Q: What does PET-MAD-S 1.6 (machine-learned potential) give for S substituting for N (site 2 of 3) in Hf2Ti4C3N3 (C2) (1 in 9)?
A: The energy of substitution is 1.78 eV.

Q: What does r²SCAN give for substitutional arsenic on the tellurium site (As_{Te}) in trigonal Pb3S2Te (P-3m1) (sublattice concentration 1/4) (remark: doubtful)?
A: The energy of substitution is 1.45 eV.

Q: What does DFT-LDA give for substitutional germanium on the aluminum site (Ge_{Al}) in rhombohedral ordered MgGa0.5Al1.5O4 (R-3m) (sublattice concentration 1/6) (remark: doubtful: it includes the strain energy of another functional's geometry)?
A: The energy of substitution is 5.89 eV.

Task: estimate the r²SCAN result for substitutional boron on the germanium site (B_{Ge}) (site 3 of 6) in trigonal Ge6SiC (P3m1) (sublattice concentration 1/24).
Answer: energy of substitution 0.25 eV

Q: What does GGA-PBEsol give for substitutional germanium on the antimony site (Ge_{Sb}) (next to 1 Cu and 3 Mg) in trigonal SrMgCuSb2 (P3m1) (sublattice concentration 1/12)?
A: The energy of substitution is 0.98 eV.

Q: What does WC give for substitutional aluminum on the cadmium site (Al_{Cd}) in trigonal CdZn2S3 (P3m1) (sublattice concentration 1/4)?
A: The energy of substitution is 0.17 eV.

Q: What does PET-OMat-S (machine-learned potential) give for substitutional zinc on the aluminum site (Zn_{Al}) in trigonal AlB2P3 (P3m1) (sublattice concentration 1/4)?
A: The energy of substitution is 0.35 eV.

Q: What does r2SCAN+rVV10 give for substitutional phosphorus on the selenium site (P_{Se}) (site 4 of 7) in monoclinic ordered SnS0.25Se1.75 (Pm) (sublattice concentration 1/14) (remark: doubtful: it includes the strain energy of another functional's geometry)?
A: The energy of substitution is 2.10 eV.

Task: estimate the GGA-PBEsol result for substitutional arsenic on the tin site (As_{Sn}) in monoclinic Y2Al3SnSi (Cm) (sublattice concentration 1/4).
Answer: energy of substitution -0.92 eV

Task: estimate the r2SCAN+rVV10 result for substitutional boron on the carbon site (B_{C}) in rhombohedral ordered Hf0.5Zr0.5C (R-3m) (sublattice concentration 1/32) (remark: doubtful).
Answer: energy of substitution 1.50 eV

Task: estimate the GGA-PBE result for substitutional chlorine on the sulfur site (Cl_{S}) (next to 5 Pb and 1 Sn) in triclinic Pb5SnS3Se3 (P1) (sublattice concentration 1/6) (remark: doubtful: it includes the strain energy of another functional's geometry).
Answer: energy of substitution -0.29 eV

Q: What does DFT-LDA give for Hf substituting for Ta (site 2 of 2) in Ta3Nb2 (C2/m) (1 in 15)?
A: The energy of substitution is 0.27 eV.

Q: What does DFT-LDA give for Sb substituting for Si in Co3NiSi8 (Pm-3m) (1 in 16)?
A: The energy of substitution is 1.80 eV.

Task: estimate the r2SCAN+D4 result for substitutional nitrogen on the oxygen site (N_{O}) (site 1 of 2) in trigonal Mg2SiO4 (P-3m1) (sublattice concentration 1/24).
Answer: energy of substitution 6.12 eV

Task: estimate the r²SCAN result for substitutional aluminum on the carbon site (Al_{C}) in rhombohedral Si7C (R3) (sublattice concentration 1/4).
Answer: energy of substitution -0.22 eV

Task: estimate the r2SCAN+rVV10 result for substitutional germanium on the antimony site (Ge_{Sb}) in triclinic Bi4Sb2Te9 (P-1) (sublattice concentration 1/4).
Answer: energy of substitution 0.53 eV

Q: What does r²SCAN give for substitutional nitrogen on the oxygen site (N_{O}) in rutile GeO2 (P42/mnm) (sublattice concentration 1/16)?
A: The energy of substitution is 4.36 eV.

Task: estimate the DFT-LDA result for substitutional tellurium on the selenium site (Te_{Se}) in hexagonal ordered InSe0.5S0.5 (P-6m2) (sublattice concentration 1/8) (remark: doubtful: it includes the strain energy of another functional's geometry).
Answer: energy of substitution 0.59 eV

Q: What does MACE-MPA-0 (machine-learned potential) give for substitutional nitrogen on the oxygen site (N_{O}) (site 2 of 3) in orthorhombic NaLaZr2O6 (Imm2) (sublattice concentration 1/18)?
A: The energy of substitution is 4.80 eV.

Task: estimate the r2SCAN+D3(BJ) result for substitutional titanium on the niobium site (Ti_{Nb}) (site 4 of 4) in monoclinic Nb6AsP5 (C2) (sublattice concentration 1/30).
Answer: energy of substitution -0.20 eV

Task: estimate the DFT-LDA result for substitutional lanthanum on the yttrium site (La_{Y}) in B2 MgY (sublattice concentration 1/16) (remark: doubtful: it includes the strain energy of another functional's geometry).
Answer: energy of substitution 0.03 eV

Task: estimate the r²SCAN result for substitutional nitrogen on the carbon site (N_{C}) (site 1 of 6) in trigonal TaSiC2 (P3m1) (sublattice concentration 1/24).
Answer: energy of substitution -1.00 eV

Task: estimate the r²SCAN result for Na substituting for K in KCaCO3F (P-6m2) (1 in 4).
Answer: energy of substitution 0.44 eV

Q: What does r2SCAN+rVV10 give for substitutional lithium on the zinc site (Li_{Zn}) (site 2 of 5) in monoclinic MgZn5S3Te3 (Pm) (sublattice concentration 1/10) (remark: doubtful: it includes the strain energy of another functional's geometry)?
A: The energy of substitution is -0.21 eV.